When Hg substituting for Ag in Mg2PdAg (Cmmm) (under +1.2% of biaxial strain in the (110) plane, 1 in 8) is calculated with AM05 (remark: doubtful: it includes the strain energy of another functional's geometry), the ΔE_sub is -0.22 eV. Experimentally, ZrC (Fm-3m) has a mean surface energy of 0.9 J/m². When cubic zirconium carbide (001) (slab thickness = 9.3 Å) is calculated with SevenNet-0 (machine-learned potential), the surface formation energy is 1.68 J m⁻².